Computed values

r2SCAN meta-GGA gives Fe4TiSi3 in P4/mmm (+2% biaxial strain in the (001) plane) a lattice constant a of 4.005 Å, a c of 5.497 Å, a ρ$_{calc}$ of 6.695 g/cm^3, a mean NN distance of 2.415 Å, a shortest Ti nearest-neighbour distance of 2.458 Å and a maximum distance from Ti to its first-shell neighbors of 2.458 Å.
GGA-PBEsol gives trigonal VCrGaC (vanadium chromium gallium carbide) in P$\bar{3}$m1 (remark: without LO-TO splitting) a highest Γ-point phonon frequency of 735 1/cm.
MS0 predicts that rhombohedral Sc$_{2}$InS (scandium indium sulfide) in R$\bar{3}$m (+3% uniaxial strain along [1-100], other dimensions held) has a calculated VBM–CBM gap of 0.00 eV.
GGA-PBEsol predicts that orthorhombic intermetallic Pt$_{3}$Cu$_{7}$ in Amm2 has an E$_{f}$ of -0.09 eV per atom.